DFT results

transition-state theory on optB88-vdW//r2SCAN+rVV10 (no better than guessing on published processes) gives the initial uptake of HfCl4 after the inhibitor aniline (100 Pa; a full layer wherever it stays) on clean Co(0001) vs. amorphous SiO2 with 4.1 OH/nm² (precursor at 10 Pa) (remark: r2SCAN+rVV10 missed its lab check on sticking probabilities; first steps on ideal surfaces, not a film's selectivity; one patch of a glass that a learned potential made; the slab has a lower form; this approach missed its lab check on selectivity; uptake on Co(0001) may be too high) a log10 of the uptake rate on Co(0001) over that on SiO2 (150 °C) of 0.0, a log10 of the uptake rate on Co(0001) over that on SiO2 (250 °C) of 0.0 and a log10 of the uptake rate on Co(0001) over that on SiO2 (350 °C) of 0.0.